Relaxed structures from a DFT study of these cases:
- a layer of atomic F on the N-terminated ε-TaN(10-11) surface; 4.8 F atoms/nm²
- subsurface interstitial F under the N-terminated ε-TaN(10-11) surface
- inward diffusion of F at the N-terminated ε-TaN(10-11) surface
- outward diffusion of F at the N-terminated ε-TaN(10-11) surface
- the transition state for diffusion of F into the N-terminated ε-TaN(10-11) surface

They can include metastable forms, forms that only their symmetry keeps from distorting, and reference structures, such as a clean host or a free molecule. Many lattices were held, and may come from another functional. Learned potentials proposed many of the starting structures, and made any amorphous part.

A slab (4 F, 45 N and 45 Ta atoms), relaxed in rev-vdW-DF2 with the first 33 atoms held:
94
Lattice="9.488 0 0 -3.4012 8.8574 0 0 0 25.2" pbc="T T F"
N 0.359 2.33 5.5
N 5.551 5.282 5.5
N 1.255 8.235 5.5
Ta 6.535 0.306 6.053
Ta 2.239 3.258 6.053
Ta -2.057 6.211 6.053
Ta 0.359 0.523 6.462
N 7.238 2.316 6.462
Ta 5.551 3.475 6.462
N 2.942 5.268 6.462
Ta 1.254 6.428 6.462
N -1.355 8.221 6.462
Ta 3.671 0.74 6.87
Ta -0.625 3.692 6.87
Ta 4.566 6.645 6.87
N 3.864 2.828 7.423
N -0.433 5.78 7.423
N 4.759 8.732 7.423
N 5.551 0.68 7.949
N 1.254 3.633 7.949
N 6.446 6.585 7.949
Ta 7.431 1.608 8.502
Ta 3.134 4.561 8.502
Ta -1.162 7.513 8.502
N 2.942 0.666 8.91
Ta 1.254 1.825 8.91
N -1.355 3.619 8.91
Ta 6.446 4.778 8.91
N 3.837 6.571 8.91
Ta 2.15 7.73 8.91
Ta 4.566 2.043 9.318
Ta 0.27 4.995 9.318
Ta 5.462 7.948 9.318
N -0.43 1.179 9.876
N 4.762 4.131 9.878
N 0.466 7.083 9.876
N 6.445 1.981 10.405
N 2.15 4.932 10.406
N -2.148 7.885 10.402
Ta 8.326 2.915 10.949
Ta -0.264 8.821 10.948
Ta 4.032 5.868 10.955
Ta 6.451 0.176 11.357
N 3.838 1.973 11.371
Ta 2.151 3.126 11.357
N -0.462 4.925 11.366
Ta -2.15 6.078 11.355
N 4.736 7.876 11.372
Ta 0.272 0.397 11.771
Ta 5.465 3.349 11.778
Ta 1.168 6.303 11.773
N 0.466 2.489 12.32
N 5.657 5.441 12.33
N 1.367 8.398 12.319
N 2.152 0.334 12.839
N 7.345 3.287 12.85
N 3.049 6.243 12.853
Ta 4.032 1.267 13.428
Ta -0.275 4.22 13.416
Ta 4.929 7.175 13.434
N 9.04 0.307 13.815
Ta 7.359 1.478 13.81
N 4.744 3.262 13.823
Ta 3.06 4.431 13.809
N 0.442 6.226 13.802
Ta -1.254 7.379 13.786
Ta 1.163 1.688 14.222
Ta 6.355 4.653 14.237
Ta 2.064 7.626 14.227
N 5.661 0.833 14.772
N 1.353 3.781 14.753
N 6.543 6.739 14.767
N 3.051 1.601 15.344
N -1.248 4.565 15.327
N 3.944 7.526 15.401
Ta 5.006 2.571 15.892
Ta 0.681 5.574 15.863
Ta 5.917 8.492 15.878
Ta 8.204 2.688 16.189
N 5.588 4.588 16.225
Ta 3.892 5.632 16.176
N 1.285 7.563 16.187
Ta -0.423 8.563 16.161
N 0.45 1.644 16.259
Ta 2.019 3.066 16.577
Ta 6.313 0.042 16.744
Ta -2.186 5.97 16.712
N 6.592 2.011 17.084
N 2.248 4.985 17.075
N -2.005 7.892 17.124
F 3.729 2.699 17.689
F 4.832 8.677 17.66
F 7.366 5.158 18.429
F 2.452 8.303 18.498

A slab (4 F, 45 N and 45 Ta atoms), relaxed in rev-vdW-DF2 with the first 33 atoms held:
94
Lattice="9.488 0 0 -3.4012 8.8574 0 0 0 25.2" pbc="T T F"
N 0.359 2.33 5.5
N 5.551 5.282 5.5
N 1.255 8.235 5.5
Ta 6.535 0.306 6.053
Ta 2.239 3.258 6.053
Ta -2.057 6.211 6.053
Ta 0.359 0.523 6.462
N 7.238 2.316 6.462
Ta 5.551 3.475 6.462
N 2.942 5.268 6.462
Ta 1.254 6.428 6.462
N -1.355 8.221 6.462
Ta 3.671 0.74 6.87
Ta -0.625 3.692 6.87
Ta 4.566 6.645 6.87
N 3.864 2.828 7.423
N -0.433 5.78 7.423
N 4.759 8.732 7.423
N 5.551 0.68 7.949
N 1.254 3.633 7.949
N 6.446 6.585 7.949
Ta 7.431 1.608 8.502
Ta 3.134 4.561 8.502
Ta -1.162 7.513 8.502
N 2.942 0.666 8.91
Ta 1.254 1.825 8.91
N -1.355 3.619 8.91
Ta 6.446 4.778 8.91
N 3.837 6.571 8.91
Ta 2.15 7.73 8.91
Ta 4.566 2.043 9.318
Ta 0.27 4.995 9.318
Ta 5.462 7.948 9.318
N -0.429 1.178 9.879
N 4.763 4.132 9.877
N 0.466 7.084 9.877
N 6.447 1.981 10.404
N 2.152 4.933 10.404
N -2.147 7.885 10.405
Ta 8.331 2.916 10.95
Ta -0.264 8.822 10.95
Ta 4.034 5.87 10.952
Ta 6.453 0.175 11.354
N 3.838 1.974 11.367
Ta 2.152 3.126 11.355
N -0.457 4.925 11.369
Ta -2.144 6.08 11.358
N 4.735 7.876 11.373
Ta 0.272 0.393 11.78
Ta 5.466 3.351 11.773
Ta 1.171 6.302 11.773
N 0.469 2.484 12.325
N 5.657 5.44 12.323
N 1.367 8.394 12.315
N 2.152 0.329 12.846
N 7.346 3.283 12.844
N 3.05 6.234 12.849
Ta 4.028 1.263 13.421
Ta -0.268 4.215 13.426
Ta 4.929 7.166 13.435
N 9.038 0.312 13.834
Ta 7.344 1.479 13.805
N 4.735 3.271 13.8
Ta 3.039 4.421 13.794
N 0.446 6.224 13.804
Ta -1.248 7.38 13.805
Ta 1.168 1.701 14.231
Ta 6.361 4.656 14.222
Ta 2.073 7.612 14.218
N 5.641 0.833 14.747
N 1.352 3.773 14.753
N 6.543 6.734 14.794
N 3.058 1.611 15.349
N -1.232 4.562 15.346
N 3.928 7.521 15.345
Ta 4.987 2.625 15.86
Ta 0.71 5.566 15.867
Ta 5.901 8.526 15.9
N 0.401 1.633 16.215
Ta 8.173 2.664 16.199
N 5.614 4.579 16.205
Ta 3.893 5.615 16.244
N 1.33 7.536 16.204
Ta -0.373 8.566 16.173
Ta 6.356 0.09 16.697
Ta 2.086 3.028 16.699
Ta -2.142 5.964 16.688
N 6.525 2.022 17.098
N 2.255 4.964 17.111
N -1.991 7.922 17.079
F 5.214 6.845 17.44
F 7.47 5.029 18.348
F 2.135 2.226 18.422
F 2.982 8.226 18.447

A slab (4 F, 45 N and 45 Ta atoms), relaxed in rev-vdW-DF2 with the first 33 atoms held:
94
Lattice="9.488 0 0 -3.4012 8.8574 0 0 0 25.2" pbc="T T F"
N 0.359 2.33 5.5
N 5.551 5.282 5.5
N 1.255 8.235 5.5
Ta 6.535 0.306 6.053
Ta 2.239 3.258 6.053
Ta -2.057 6.211 6.053
Ta 0.359 0.523 6.462
N 7.238 2.316 6.462
Ta 5.551 3.475 6.462
N 2.942 5.268 6.462
Ta 1.254 6.428 6.462
N -1.355 8.221 6.462
Ta 3.671 0.74 6.87
Ta -0.625 3.692 6.87
Ta 4.566 6.645 6.87
N 3.864 2.828 7.423
N -0.433 5.78 7.423
N 4.759 8.732 7.423
N 5.551 0.68 7.949
N 1.254 3.633 7.949
N 6.446 6.585 7.949
Ta 7.431 1.608 8.502
Ta 3.134 4.561 8.502
Ta -1.162 7.513 8.502
N 2.942 0.666 8.91
Ta 1.254 1.825 8.91
N -1.355 3.619 8.91
Ta 6.446 4.778 8.91
N 3.837 6.571 8.91
Ta 2.15 7.73 8.91
Ta 4.566 2.043 9.318
Ta 0.27 4.995 9.318
Ta 5.462 7.948 9.318
N -0.43 1.179 9.877
N 4.762 4.131 9.876
N 0.466 7.083 9.877
N 6.446 1.981 10.403
N 2.149 4.934 10.402
N -2.147 7.885 10.405
Ta 4.033 5.869 10.949
Ta 8.329 2.918 10.953
Ta -0.264 8.819 10.952
Ta 6.448 0.173 11.353
N 3.837 1.972 11.367
Ta 2.151 3.128 11.354
N -0.456 4.925 11.375
Ta -2.143 6.078 11.356
N 4.733 7.878 11.37
Ta 0.274 0.398 11.774
Ta 5.465 3.35 11.772
Ta 1.168 6.301 11.777
N 0.468 2.491 12.325
N 5.662 5.442 12.319
N 1.363 8.391 12.321
N 2.152 0.331 12.848
N 7.345 3.286 12.85
N 3.048 6.238 12.842
Ta 4.03 1.263 13.421
Ta -0.266 4.22 13.44
Ta 4.923 7.168 13.427
N 9.038 0.316 13.803
Ta 7.346 1.472 13.797
N 4.74 3.271 13.801
Ta 3.047 4.429 13.791
N 0.443 6.218 13.822
Ta -1.247 7.378 13.813
Ta 1.171 1.71 14.225
Ta 6.362 4.662 14.229
Ta 2.064 7.605 14.228
N 5.646 0.83 14.752
N 1.357 3.788 14.769
N 6.545 6.717 14.769
N 3.061 1.603 15.339
N 3.948 7.523 15.346
N -1.242 4.555 15.413
Ta 5.008 2.617 15.857
Ta 0.724 5.548 15.887
Ta 5.905 8.509 15.865
N 0.419 1.637 16.217
Ta 8.187 2.635 16.182
N 5.587 4.599 16.192
Ta 3.885 5.618 16.178
N 1.305 7.55 16.209
Ta -0.409 8.58 16.181
Ta 6.376 0.075 16.702
Ta 2.125 3.015 16.7
Ta 7.2 5.947 16.745
N 6.545 2.009 17.101
N 2.299 4.937 17.118
N -2.041 7.915 17.078
F -0.36 5.739 17.66
F 2.22 2.155 18.394
F 3.073 8.128 18.419
F 6.77 5.317 18.493

A slab (4 F, 45 N and 45 Ta atoms), relaxed in rev-vdW-DF2 with the first 33 atoms held:
94
Lattice="9.488 0 0 -3.4012 8.8574 0 0 0 25.2" pbc="T T F"
N 0.359 2.33 5.5
N 5.551 5.282 5.5
N 1.255 8.235 5.5
Ta 6.535 0.306 6.053
Ta 2.239 3.258 6.053
Ta -2.057 6.211 6.053
Ta 0.359 0.523 6.462
N 7.238 2.316 6.462
Ta 5.551 3.475 6.462
N 2.942 5.268 6.462
Ta 1.254 6.428 6.462
N -1.355 8.221 6.462
Ta 3.671 0.74 6.87
Ta -0.625 3.692 6.87
Ta 4.566 6.645 6.87
N 3.864 2.828 7.423
N -0.433 5.78 7.423
N 4.759 8.732 7.423
N 5.551 0.68 7.949
N 1.254 3.633 7.949
N 6.446 6.585 7.949
Ta 7.431 1.608 8.502
Ta 3.134 4.561 8.502
Ta -1.162 7.513 8.502
N 2.942 0.666 8.91
Ta 1.254 1.825 8.91
N -1.355 3.619 8.91
Ta 6.446 4.778 8.91
N 3.837 6.571 8.91
Ta 2.15 7.73 8.91
Ta 4.566 2.043 9.318
Ta 0.27 4.995 9.318
Ta 5.462 7.948 9.318
N -0.43 1.184 9.872
N 4.763 4.13 9.883
N 0.465 7.083 9.875
N 6.443 1.982 10.41
N 2.15 4.931 10.401
N -2.143 7.887 10.401
Ta 8.323 2.914 10.954
Ta 4.033 5.862 10.953
Ta -0.261 8.821 10.953
Ta 6.44 0.178 11.361
N 3.842 1.969 11.376
Ta 2.15 3.122 11.357
N -0.459 4.92 11.37
Ta -2.137 6.08 11.353
N 4.734 7.888 11.355
Ta 0.283 0.412 11.761
Ta 5.456 3.353 11.79
Ta 1.162 6.297 11.772
N 0.461 2.485 12.319
N 5.688 5.452 12.341
N 1.36 8.387 12.332
N 3.011 6.223 12.83
N 2.157 0.334 12.852
N 7.344 3.27 12.862
Ta 4.027 1.253 13.446
Ta -0.268 4.208 13.435
Ta 4.958 7.261 13.376
N 9.045 0.336 13.8
Ta 7.331 1.463 13.826
N 4.714 3.234 13.831
Ta 2.943 4.347 13.775
N 0.448 6.21 13.815
Ta -1.23 7.382 13.809
Ta 1.166 1.703 14.234
Ta 2.068 7.595 14.23
Ta 6.462 4.614 14.259
F 4.521 5.493 14.475
N 6.566 6.731 14.738
N 5.634 0.818 14.795
N 1.312 3.757 14.788
N 3.955 7.545 15.348
N 3.047 1.603 15.364
N -1.232 4.545 15.391
Ta 4.977 2.643 15.918
Ta 0.702 5.549 15.9
Ta 5.912 8.512 15.871
N 0.409 1.633 16.221
Ta 8.17 2.633 16.225
N 1.304 7.527 16.235
Ta -0.398 8.566 16.206
N 5.579 4.604 16.354
Ta 3.842 5.699 16.47
Ta 6.388 0.056 16.639
Ta 2.068 3.019 16.724
Ta -2.231 5.979 16.728
N 6.536 1.966 17.142
N -2.052 7.919 17.113
N 2.155 4.947 17.208
F 3.464 7.31 17.93
F 2.137 2.149 18.421
F 7.463 5.198 18.454

A slab (4 F, 45 N and 45 Ta atoms), relaxed in rev-vdW-DF2 with the first 33 atoms held:
94
Lattice="9.488 0 0 -3.4012 8.8574 0 0 0 25.2" pbc="T T F"
N 0.359 2.33 5.5
N 5.551 5.282 5.5
N 1.255 8.235 5.5
Ta 6.535 0.306 6.053
Ta 2.239 3.258 6.053
Ta -2.057 6.211 6.053
Ta 0.359 0.523 6.462
N 7.238 2.316 6.462
Ta 5.551 3.475 6.462
N 2.942 5.268 6.462
Ta 1.254 6.428 6.462
N -1.355 8.221 6.462
Ta 3.671 0.74 6.87
Ta -0.625 3.692 6.87
Ta 4.566 6.645 6.87
N 3.864 2.828 7.423
N -0.433 5.78 7.423
N 4.759 8.732 7.423
N 5.551 0.68 7.949
N 1.254 3.633 7.949
N 6.446 6.585 7.949
Ta 7.431 1.608 8.502
Ta 3.134 4.561 8.502
Ta -1.162 7.513 8.502
N 2.942 0.666 8.91
Ta 1.254 1.825 8.91
N -1.355 3.619 8.91
Ta 6.446 4.778 8.91
N 3.837 6.571 8.91
Ta 2.15 7.73 8.91
Ta 4.566 2.043 9.318
Ta 0.27 4.995 9.318
Ta 5.462 7.948 9.318
N -0.428 1.178 9.879
N 4.762 4.131 9.88
N 0.466 7.085 9.878
N 6.445 1.981 10.404
N 2.147 4.931 10.406
N -2.142 7.884 10.403
Ta 8.334 2.918 10.948
Ta 4.025 5.868 10.947
Ta -0.261 8.825 10.952
Ta 6.451 0.168 11.35
N 3.838 1.976 11.375
Ta 2.148 3.128 11.364
N -0.454 4.923 11.376
Ta -2.138 6.079 11.351
N 4.738 7.871 11.357
Ta 0.283 0.393 11.774
Ta 5.46 3.345 11.783
Ta 1.164 6.301 11.778
N 0.466 2.485 12.335
N 5.65 5.45 12.31
N 1.362 8.393 12.323
N 7.356 3.268 12.809
N 3.041 6.242 12.847
N 2.158 0.334 12.852
Ta 4.032 1.27 13.432
Ta 4.914 7.18 13.419
Ta -0.285 4.213 13.451
Ta 7.381 1.391 13.737
N 9.068 0.29 13.801
N 4.7 3.294 13.847
Ta 3.023 4.439 13.817
N 0.438 6.22 13.814
Ta -1.245 7.384 13.804
Ta 1.175 1.703 14.246
Ta 6.313 4.757 14.199
Ta 2.057 7.607 14.23
N 5.646 0.801 14.759
N 1.342 3.773 14.786
N 6.538 6.745 14.758
F 6.739 2.88 15.019
N 3.037 1.604 15.347
N 3.953 7.527 15.345
N -1.188 4.567 15.421
Ta 0.709 5.569 15.88
Ta 5.921 8.494 15.878
Ta 4.836 2.59 15.968
N 5.542 4.611 16.195
Ta 3.865 5.664 16.233
N 1.297 7.54 16.216
Ta -0.398 8.572 16.218
N 0.488 1.591 16.28
Ta 8.307 2.614 16.35
Ta 6.376 0.1 16.691
Ta -2.252 5.957 16.734
Ta 2.092 3.041 16.772
N 2.219 4.983 17.129
N -2.033 7.882 17.122
N 6.58 1.983 17.191
F 3.18 7.887 18.276
F 7.328 5.14 18.447
F 2.055 2.36 18.546

A slab (4 F, 45 N and 45 Ta atoms), relaxed in rev-vdW-DF2 with the first 33 atoms held:
94
Lattice="9.488 0 0 -3.4012 8.8574 0 0 0 25.2" pbc="T T F"
N 0.359 2.33 5.5
N 5.551 5.282 5.5
N 1.255 8.235 5.5
Ta 6.535 0.306 6.053
Ta 2.239 3.258 6.053
Ta -2.057 6.211 6.053
Ta 0.359 0.523 6.462
N 7.238 2.316 6.462
Ta 5.551 3.475 6.462
N 2.942 5.268 6.462
Ta 1.254 6.428 6.462
N -1.355 8.221 6.462
Ta 3.671 0.74 6.87
Ta -0.625 3.692 6.87
Ta 4.566 6.645 6.87
N 3.864 2.828 7.423
N -0.433 5.78 7.423
N 4.759 8.732 7.423
N 5.551 0.68 7.949
N 1.254 3.633 7.949
N 6.446 6.585 7.949
Ta 7.431 1.608 8.502
Ta 3.134 4.561 8.502
Ta -1.162 7.513 8.502
N 2.942 0.666 8.91
Ta 1.254 1.825 8.91
N -1.355 3.619 8.91
Ta 6.446 4.778 8.91
N 3.837 6.571 8.91
Ta 2.15 7.73 8.91
Ta 4.566 2.043 9.318
Ta 0.27 4.995 9.318
Ta 5.462 7.948 9.318
N -0.427 1.178 9.877
N 4.761 4.133 9.876
N 0.468 7.085 9.878
N 6.447 1.983 10.403
N 2.151 4.93 10.405
N -2.146 7.885 10.403
Ta 8.33 2.919 10.946
Ta 4.03 5.871 10.955
Ta -0.264 8.817 10.956
Ta 6.448 0.179 11.367
N 3.838 1.968 11.369
Ta 2.151 3.125 11.357
N -0.45 4.927 11.368
Ta -2.143 6.078 11.357
N 4.732 7.883 11.367
Ta 0.279 0.393 11.778
Ta 5.462 3.352 11.772
Ta 1.173 6.302 11.781
N 0.471 2.481 12.319
N 5.653 5.449 12.32
N 1.36 8.388 12.335
N 7.337 3.29 12.81
N 2.15 0.327 12.856
N 3.048 6.235 12.853
Ta 4.034 1.26 13.422
Ta -0.264 4.202 13.426
Ta 4.915 7.183 13.43
N 9.029 0.337 13.809
Ta 7.338 1.489 13.781
N 4.744 3.262 13.806
Ta 3.06 4.428 13.807
N 0.46 6.186 13.807
Ta -1.268 7.357 13.778
Ta 1.159 1.723 14.232
Ta 6.374 4.659 14.214
Ta 2.056 7.588 14.249
N 5.664 0.826 14.745
N 6.508 6.726 14.743
N 1.374 3.778 14.809
N 3.065 1.585 15.346
N 3.951 7.523 15.349
F -0.859 6.577 15.743
Ta 5.042 2.586 15.865
Ta 5.907 8.527 15.879
Ta 0.84 5.4 16.007
N 0.395 1.696 16.234
Ta 8.224 2.857 16.225
N 5.7 4.571 16.23
Ta 3.987 5.628 16.184
N 1.325 7.549 16.258
Ta -0.382 8.643 16.257
Ta 6.396 0.102 16.707
Ta 2.209 2.978 16.742
N 6.607 2.051 17.087
N -0.808 4.638 17.087
Ta 7.048 5.921 17.13
N 2.426 4.916 17.169
N -2.11 7.941 17.169
F 3.173 8.181 18.433
F 2.194 2.178 18.465
F 6.526 5.625 18.9

A slab (4 F, 45 N and 45 Ta atoms), relaxed in rev-vdW-DF2 with the first 33 atoms held:
94
Lattice="9.488 0 0 -3.4012 8.8574 0 0 0 25.2" pbc="T T F"
N 0.359 2.33 5.5
N 5.551 5.282 5.5
N 1.255 8.235 5.5
Ta 6.535 0.306 6.053
Ta 2.239 3.258 6.053
Ta -2.057 6.211 6.053
Ta 0.359 0.523 6.462
N 7.238 2.316 6.462
Ta 5.551 3.475 6.462
N 2.942 5.268 6.462
Ta 1.254 6.428 6.462
N -1.355 8.221 6.462
Ta 3.671 0.74 6.87
Ta -0.625 3.692 6.87
Ta 4.566 6.645 6.87
N 3.864 2.828 7.423
N -0.433 5.78 7.423
N 4.759 8.732 7.423
N 5.551 0.68 7.949
N 1.254 3.633 7.949
N 6.446 6.585 7.949
Ta 7.431 1.608 8.502
Ta 3.134 4.561 8.502
Ta -1.162 7.513 8.502
N 2.942 0.666 8.91
Ta 1.254 1.825 8.91
N -1.355 3.619 8.91
Ta 6.446 4.778 8.91
N 3.837 6.571 8.91
Ta 2.15 7.73 8.91
Ta 4.566 2.043 9.318
Ta 0.27 4.995 9.318
Ta 5.462 7.948 9.318
N -0.429 1.179 9.882
N 4.763 4.126 9.884
N 0.466 7.085 9.883
N 6.447 1.974 10.414
N 2.15 4.931 10.408
N -2.149 7.912 10.38
Ta 8.327 2.908 10.961
Ta 4.025 5.867 10.956
Ta -0.258 8.822 10.957
N -0.45 4.918 11.333
Ta -2.174 6.101 11.251
Ta 6.451 0.166 11.367
N 3.846 1.972 11.381
Ta 2.163 3.123 11.359
N 4.739 7.872 11.379
Ta 0.273 0.391 11.786
Ta 5.474 3.342 11.786
Ta 1.167 6.292 11.791
N 0.484 2.466 12.335
N 5.629 5.435 12.304
N 1.364 8.39 12.337
N 2.166 0.364 12.857
N 7.35 3.24 12.893
N 3.051 6.235 12.86
F -1.696 5.573 13.222
Ta 4.031 1.259 13.452
Ta -0.19 4.111 13.468
Ta 4.936 7.148 13.452
N 9.051 0.299 13.829
Ta 7.352 1.44 13.832
N 4.723 3.247 13.832
Ta 3.049 4.424 13.819
N 0.474 6.244 13.843
Ta -1.212 7.488 13.877
Ta 2.08 7.602 14.247
Ta 1.188 1.687 14.26
Ta 6.267 4.581 14.326
N 5.647 0.809 14.79
N 1.368 3.764 14.8
N 6.534 6.75 14.826
N 3.065 1.602 15.4
N -1.241 4.499 15.378
N 3.96 7.496 15.378
Ta 4.994 2.584 15.922
Ta 0.691 5.565 15.905
Ta 5.911 8.513 15.909
Ta 8.188 2.625 16.242
Ta 3.872 5.602 16.22
N 1.321 7.528 16.243
Ta -0.389 8.567 16.242
N 0.422 1.623 16.254
N 5.584 4.573 16.28
Ta 6.394 0.048 16.729
Ta 2.093 3.017 16.747
Ta -2.172 5.979 16.732
N 6.54 1.984 17.147
N 2.24 4.953 17.136
N -2.033 7.903 17.154
F 7.372 5.114 18.427
F 3.081 8.064 18.435
F 2.137 2.22 18.472

A slab (4 F, 45 N and 45 Ta atoms), relaxed in rev-vdW-DF2 with the first 33 atoms held:
94
Lattice="9.488 0 0 -3.4012 8.8574 0 0 0 25.2" pbc="T T F"
N 0.359 2.33 5.5
N 5.551 5.282 5.5
N 1.255 8.235 5.5
Ta 6.535 0.306 6.053
Ta 2.239 3.258 6.053
Ta -2.057 6.211 6.053
Ta 0.359 0.523 6.462
N 7.238 2.316 6.462
Ta 5.551 3.475 6.462
N 2.942 5.268 6.462
Ta 1.254 6.428 6.462
N -1.355 8.221 6.462
Ta 3.671 0.74 6.87
Ta -0.625 3.692 6.87
Ta 4.566 6.645 6.87
N 3.864 2.828 7.423
N -0.433 5.78 7.423
N 4.759 8.732 7.423
N 5.551 0.68 7.949
N 1.254 3.633 7.949
N 6.446 6.585 7.949
Ta 7.431 1.608 8.502
Ta 3.134 4.561 8.502
Ta -1.162 7.513 8.502
N 2.942 0.666 8.91
Ta 1.254 1.825 8.91
N -1.355 3.619 8.91
Ta 6.446 4.778 8.91
N 3.837 6.571 8.91
Ta 2.15 7.73 8.91
Ta 4.566 2.043 9.318
Ta 0.27 4.995 9.318
Ta 5.462 7.948 9.318
N -0.434 1.167 9.872
N 4.788 4.141 9.889
N 0.465 7.081 9.883
N 6.456 1.964 10.404
N 2.114 4.924 10.393
N -2.147 7.883 10.409
Ta 4.059 5.959 10.906
Ta 8.338 2.904 10.956
Ta -0.27 8.81 10.962
Ta 2.05 3.048 11.326
Ta 6.437 0.165 11.375
N 3.818 1.926 11.368
N -0.451 4.915 11.385
Ta -2.128 6.078 11.365
N 4.733 7.889 11.386
Ta 0.264 0.389 11.79
Ta 5.571 3.297 11.779
Ta 1.172 6.297 11.792
F 3.658 4.182 12.004
N 5.681 5.439 12.315
N 1.349 8.386 12.346
N 0.427 2.46 12.352
N 2.141 0.327 12.866
N 7.357 3.27 12.875
N 3.026 6.255 12.914
Ta 4.02 1.264 13.45
Ta -0.276 4.212 13.458
Ta 4.918 7.153 13.459
N 9.023 0.302 13.827
Ta 7.335 1.455 13.833
N 0.435 6.214 13.836
Ta -1.252 7.373 13.823
N 4.734 3.258 13.882
Ta 3 4.439 13.971
Ta 1.155 1.692 14.262
Ta 6.35 4.659 14.256
Ta 2.05 7.614 14.259
N 5.634 0.825 14.794
N 1.305 3.762 14.838
N 6.535 6.724 14.784
N 3.041 1.603 15.391
N -1.255 4.551 15.385
N 3.943 7.5 15.39
Ta 4.994 2.621 15.916
Ta 0.689 5.564 15.92
Ta 5.886 8.508 15.896
Ta 8.176 2.649 16.218
N 1.297 7.539 16.248
Ta -0.417 8.559 16.218
N 0.399 1.623 16.254
N 5.59 4.596 16.253
Ta 3.859 5.609 16.27
Ta 6.382 0.073 16.731
Ta -2.218 5.973 16.73
Ta 2.067 3.012 16.76
N 6.548 2.006 17.142
N -2.054 7.909 17.128
N 2.216 4.951 17.182
F 7.339 5.162 18.449
F 3.065 8.092 18.438
F 2.149 2.174 18.467

A slab (4 F, 45 N and 45 Ta atoms), relaxed in rev-vdW-DF2 with the first 33 atoms held:
94
Lattice="9.488 0 0 -3.4012 8.8574 0 0 0 25.2" pbc="T T F"
N 0.359 2.33 5.5
N 5.551 5.282 5.5
N 1.255 8.235 5.5
Ta 6.535 0.306 6.053
Ta 2.239 3.258 6.053
Ta -2.057 6.211 6.053
Ta 0.359 0.523 6.462
N 7.238 2.316 6.462
Ta 5.551 3.475 6.462
N 2.942 5.268 6.462
Ta 1.254 6.428 6.462
N -1.355 8.221 6.462
Ta 3.671 0.74 6.87
Ta -0.625 3.692 6.87
Ta 4.566 6.645 6.87
N 3.864 2.828 7.423
N -0.433 5.78 7.423
N 4.759 8.732 7.423
N 5.551 0.68 7.949
N 1.254 3.633 7.949
N 6.446 6.585 7.949
Ta 7.431 1.608 8.502
Ta 3.134 4.561 8.502
Ta -1.162 7.513 8.502
N 2.942 0.666 8.91
Ta 1.254 1.825 8.91
N -1.355 3.619 8.91
Ta 6.446 4.778 8.91
N 3.837 6.571 8.91
Ta 2.15 7.73 8.91
Ta 4.566 2.043 9.318
Ta 0.27 4.995 9.318
Ta 5.462 7.948 9.318
N -0.431 1.179 9.884
N 4.754 4.144 9.87
N 0.461 7.086 9.881
N 6.458 1.972 10.371
N 2.145 4.939 10.407
N -2.144 7.888 10.41
Ta 8.317 2.921 10.964
Ta 4.024 5.882 10.952
Ta -0.264 8.829 10.958
Ta 6.481 0.089 11.283
N 3.808 2.004 11.391
Ta 2.128 3.136 11.362
N -0.458 4.925 11.377
Ta -2.137 6.086 11.363
N 4.762 7.855 11.367
Ta 5.429 3.458 11.746
Ta 0.272 0.401 11.787
Ta 1.161 6.3 11.784
N 0.455 2.49 12.343
N 5.658 5.463 12.336
N 1.354 8.355 12.317
F 5.827 1.559 12.599
N 2.133 0.33 12.871
N 7.377 3.305 12.89
N 3.043 6.248 12.861
Ta -0.265 4.226 13.449
Ta 3.914 1.259 13.506
Ta 4.923 7.17 13.454
N 9.072 0.303 13.847
N 4.704 3.29 13.811
Ta 3.032 4.445 13.826
N 0.445 6.228 13.827
Ta -1.249 7.373 13.827
Ta 7.444 1.478 13.919
Ta 2.06 7.628 14.246
Ta 1.154 1.716 14.265
Ta 6.357 4.66 14.253
N 5.662 0.821 14.831
N 1.344 3.784 14.791
N 6.544 6.728 14.79
N 3.04 1.607 15.401
N -1.238 4.561 15.386
N 3.958 7.52 15.382
Ta 5.016 2.619 15.897
Ta 0.718 5.575 15.896
Ta 5.916 8.518 15.909
N 5.604 4.593 16.243
Ta 3.893 5.623 16.213
N 1.315 7.544 16.243
Ta -0.401 8.555 16.231
N 0.433 1.637 16.283
Ta 8.211 2.669 16.253
Ta 6.389 0.082 16.743
Ta 2.087 3.034 16.741
Ta -2.207 5.969 16.729
N 6.55 2.021 17.144
N 2.26 4.975 17.13
N -2.031 7.903 17.143
F 7.366 5.136 18.437
F 3.055 8.083 18.444
F 2.192 2.249 18.47
